[MACE-MPA-0 (machine-learned potential)] rock-salt NaCl (space group Fm-3m), (110) surface, 4.0 Å film: surface formation energy = 0.31 J/m²; vs experimental value: NaCl (Fm-3m): surface energy = 0.3 J/m² (in air, splitting)
[DFT (PBE)] Pb5S4Se (space group R-3m), (11-20) surface, 6.4 Å film: work function Φ = 4.08 eV